r²SCAN ΔSCF on r²SCAN+rVV10 geometries predicts that a surface O atom (bonded to Si, and to Zr of the adsorbate; 0.3 Å below the adsorbate-free surface's top heavy atom) beside the adsorbed product of the step O-Zr(NMe2)3* → O-ZrH(NMe2)2* + MeN=CH2 (earlier: Zr(NMe2)4 binds at O-H and loses NMe2 as HNMe2) on α-cristobalite SiO2(101) with 4.9 single silanols per nm² (coverage 0.61 per nm²) (remark: its lab check passed, but had no case like this; the product may have lower forms) has an EB(O 1s) (adsorbate-free surface E_vac = 0, calibrated to one experimental line) of 536.40 eV, an O 1s binding energy shift relative to the substrate peak of -1.57 eV, an initial-state component of the O 1s binding energy shift with respect to the substrate line of -0.86 eV and a ΔBE_final(O 1s) vs. substrate peak of -0.71 eV.
HSE06 ΔSCF on r²SCAN+rVV10 geometries predicts that a surface O atom (bonded to 3 Hf, and to B of the adsorbate; 1.0 Å below the adsorbate-free surface's top heavy atom) beside intact adsorbed BF3 on hydroxylated monoclinic HfO₂(1̄11) surface (2.3 terminal OH/nm², 2.3 bridging OH/nm²) (coverage 0.76 per nm²) (remark: its lab check passed, but had no case like this) has an EB(O 1s) (adsorbate-free surface E_vac = 0, calibrated to one experimental line) of 536.72 eV and an O 1s binding energy shift relative to the substrate peak of 1.52 eV.